## a shorted capacitor of tetragonal (P4mm) BaTiO3 (001) between O-ended IrO2(110) electrodes, 11 cation planes thick, ending in BaO, rutile IrO2 strained to fit the film, single domain, polarity named as it started, at the interface that the polarization points away from
r²SCAN+rVV10 results
remark: not checked against measurements; the film didn't stay uniform, so its phase and any polarization are only the starting ones; an interface reacted
areal density of contacts between oxygen in the film and iridium in the electrode: 3.8 per nm²
min. contact length (film O to electrode Ir): 1.92 Å
average length of interfacial contacts between O atoms of the film and Ir atoms of the electrode: 1.95 Å
areal density of contacts between barium in the film and oxygen in the electrode: 11.4 per nm²
min. contact length (film Ba to electrode O): 2.52 Å
average length of interfacial contacts between Ba atoms of the film and O atoms of the electrode: 2.81 Å